DFT results

HSE06 on r2SCAN+rVV10 geometries predicts that polar orthorhombic (Pca21) Hf0.5Zr0.5O2 with Sn on 6.25% of the cation sites ((111) film at +2% biaxial strain, one quasi-random Hf15Zr15Sn2O64 cell, uniform polarization reversal with the polar and spacer layers swapping roles) (remark: another path to the same state is lower) has a computed bandgap energy (at the transition state) of 5.89 eV.

PBE0-D3(BJ)/SMD//B3LYP-D4 gives Si–Si oxidation by HO₂⁻(aq) in silicon modeled as the SiF₃-SiH₂F cluster (3 additional explicit water molecules, 1 M etchant, stepwise oxidation) (remark: this method missed its lab check; the change with temperature is unreliable) a log₁₀(k_TST/s⁻¹) per bond (80 °C, [etchant] = 1 M) of 6.2.

r2SCAN+rVV10 gives zinc blende GaN co-doped with 12.5% Be and 12.5% Sn on the cation sites (zero external stress, random alloy modelled by one Ga₃₆Be₆Sn₆N₄₈ SQS) a mean Bader charge on Ga atoms of 1.64 e, a mean Bader charge on Sn atoms of 2.00 e, a mean Bader charge on Be atoms of 1.73 e and a mean Bader charge on N atoms of -1.70 e.

rev-vdW-DF2 gives CHCHNH* dissociation to CHCHN* + H* on the CoSi₂(110) surface exposing both Co and Si a length of the breaking N-H bond in the transition state of 1.50 Å, a TS imaginary mode frequency with a frozen slab (absolute value) of 1129 cm⁻¹, a net Bader charge of the adsorbate at the transition state of -1.77 e and a change in forward activation energy on including zero-point energy of -0.21 eV.